{"formula": "NiAs-type BiRh", "sg": "No. 194", "xc": "PBEsol", "density of states within about 0.2 eV of the Fermi energy [states/eV per atom]": 0.611, "Fermi velocity averaged over the Fermi surface [10⁵ m/s]": 6.325, "Hill shear modulus [GPa]": 48.00, "isotropic Young's modulus in the Voigt–Reuss–Hill (VRH) scheme [GPa]": 128.4, "elastic modulus C11 [GPa]": 177.3, "elastic modulus C12 [GPa]": 113.8}
{"formula": "PtGe2", "sg": "Pnnm", "xc": "HISS", "density of states within about 0.2 eV of the Fermi energy [states/eV per atom]": 0.256}